[HSE06] hexagonal BaSnTeO6 [P-6c2], in the BaGeTeO6 lattice: computed minimum direct energy gap = 5.440 eV
[r2SCAN] rhombohedral GaAl3As3Sb [R3m]: mean atomic volume = 24.4 Å3/atom
[OFR2] orthorhombic HfTi2O [Cmmm]: mean atomic volume = 14.3 Å3/atom
[PBEsol] Ag2GaBSSe3 [P1]: lowest optical phonon frequency at Γ (imaginary shown as negative) = 36.43 cm^-1
[PBEsol] hexagonal Rb2CdHgSb2 [P-6m2]: modulus of rigidity (Hill average) = 14.36 GPa, E_VRH = 35.75 GPa, elastic stiffness coefficient c11 = 68.94 GPa, elastic stiffness coefficient c12 = 29.23 GPa, elastic stiffness coefficient c13 = 7.55 GPa, elastic stiffness coefficient c33 = 23.20 GPa
[r2SCAN] orthorhombic HfAl2Si [Cmcm]: formation energy from the elements = -0.35 eV per atom
[HSE06] monoclinic BaAuBSe3 [C2/m], pressure: 6 GPa: computed band gap = 1.11 eV
[PET-OMat-S (machine-learned potential)] Cu2OSe [I-42d]: mean atomic volume = 15.4 Å3/atom